Calculated properties

At the r²SCAN+U level, CrSnO4 (chromium tin oxide) (C2/m) shows an E_f of -1.9 eV atom⁻¹.

According to r²SCAN+rVV10, BiSe2 (bismuth selenide) (C2/m) has an E_f of -0.3 eV atom⁻¹.

At the r²SCAN+rVV10 level, Sr3SnSe4 (Pmm2) shows an E_f of -1.9 eV atom⁻¹.

At the r²SCAN+U level, Sr2MnSi2O7 (P-421m) shows an E_f of -3.1 eV atom⁻¹.